Computed values

HSE12 predicts that tetragonal ZrTaSi (#139) (shear strain of +1.5% between the [001] and [100] directions) (remark: without LO-TO splitting) has a highest optical phonon frequency at Γ of 361 1/cm.